compound & case & functional & bond length d(Au–N$_{ammonia}$) [Å] & Au–OH bond length [Å] & Au–O distance to the aqua ligand [Å] \\
\hline
[Au(NH$_{3}$)$_{2}$(OH)(H$_{2}$O)]²⁺ dissolved in water & square planar, singlet & B3LYP-D4/C-PCM with no outer waters & 2.047 & 1.951 & 2.083 \\